Simulation summary

1. amorphous Bi$_{13.1}$Ta$_{11.1}$Hf$_{9.4}$O$_{66.3}$: r2SCAN with HSE06's shift (remark: a learned potential made the glass) calculated Tauc-plot optical bandgap 4.03 eV, refractive index at a wavelength of 633 nm 2.232
2. amorphous B$_{15.4}$Mg$_{11.9}$Si$_{10.3}$P$_{2}$O$_{60.5}$: r2SCAN with HSE06's shift (remark: a learned potential made the glass) calculated Tauc-plot optical bandgap 6.85 eV, refractive index at a wavelength of 633 nm 1.546
3. amorphous Si$_{24.9}$B$_{10.9}$Mg$_{3.1}$O$_{45.3}$N$_{15.9}$: r2SCAN with HSE06's shift (remark: a learned potential made the glass) calculated Tauc-plot optical bandgap 5.75 eV, refractive index at a wavelength of 633 nm 1.626
4. amorphous Si69B31 oxynitride with 15% N: r2SCAN with HSE06's shift (remark: a learned potential made the glass) calculated Tauc-plot optical bandgap 5.74 eV, refractive index at a wavelength of 633 nm 1.498